Computed values

[hybrid DFT (HSE06)] CaMgHg2Zn3S7 in Cm: energy of mixing from Mg2Hg2Zn3S7 and Ca2Hg2Zn3S7 in the Cm structure = 4.917 meV/atom